First-principles data

Formula; Space group; System; Method; Work function [eV]
Ba8IrPtAu2 intermetallic; P2/m; (10-1) slab, terminated by 2 Ba, with 2 Ba and IrPtAu2 beneath; r²SCAN; 2.46